We ran LDA on a neutral O self-interstitial in CsH₂PO₄ (cesium dihydrogen phosphate) (space group P2₁/m) (32 atoms/cell) (remark: doubtful: the cell's symmetry or starting geometry may have kept it from a lower structure) and found that its max. atomic spin moment m_s is 1.616 Bohr magnetons.
When a Ga-on-C substitution in MnFeC₂O₆ (space group R3̄) (1 in every 8 substituted) is calculated with PBEsol (remark: not the ground state; doubtful: differences from other cells or methods may come from unequal k-meshes, smearings or other settings), the max. atomic spin moment m_s is 4.035 Bohr magnetons.